Simulation summary

Within DFT-HSE06, monoclinic ordered Cd0.75Zn0.25Se0.75Te0.25 (Cm) is found to have a V/N of 29.0 Å3/atom. Within DFT-PBEsol, monoclinic ordered Sc0.5Ga0.5N (Cm) (-1% uniaxial strain along [010]) is found to have a lowest ω_opt(Γ) (< 0 if imaginary) of 131.2 cm⁻¹. B-Ta2O5 (C2/c) (-1.5% biaxial strain in the (001) plane) was studied in r²SCAN+SOC, where its total energy per atom referenced to zero strain equals 5.044 meV atom⁻¹ and its average in-plane stress (σxx + σyy)/2 (tensile > 0) equals -4.569 GPa. Within DFT-PBEsol, InGaAl3As5 (Imm2) is found to have a formation energy from the elements of -0.35 eV atom⁻¹.